compound & space group & case & theory & remark & A$_{iso}$(³¹P) [MHz] & dipolar ³¹P hyperfine coupling T (A∥ = A$_{iso}$ + 2T) [MHz] \\
\hline
zinc-blende GaP & F-43m & Ge on P's site, charge 0, spin 1/2, about C1 symmetry, nucleus: P with 4 Ga at 2.36 to 2.39 Å, 3.8 Å from the atom with the most spin & PBEsol on HSE06 geometries & sensitive to the k-mesh; the isotropic part lacks core polarization; in a test radical the isotropic part was over 25% off the all-electron value & 25.8 & 19.0 \\